PET-OMAD-S (machine-learned potential) predicts that YScGaAlN4 (P2/m) has a formation energy per atom of -1.16 eV atom⁻¹.

PBEsol predicts that BaCuO3 (P63/mmc) has a magnetic moment of 0.20 μB/atom.

r2SCAN gives a freestanding sheet of MoSe2 a calculated maximum gap around the Fermi energy of 1.523 eV and a calculated energy gap between occupied and unoccupied states of 1.523 eV.

PBEsol predicts that Fe4Ni(100) (C2/m, #12) (film 5.7 angstroms in thickness) has a DOS near EF (about ±0.2 eV) of 1.080 states/eV per atom, a spin polarization around the Fermi energy of -57.59 % and a largest local magnetic moment (spin contribution) of 2.758 Bohr magnetons.